Simulation summary

hybrid DFT (HSE06) gives Se substituting for S (site 2 of 2) in Cu2HgSnS3Te (Cm) (1 in 12) an energy of substitution of 0.0 eV.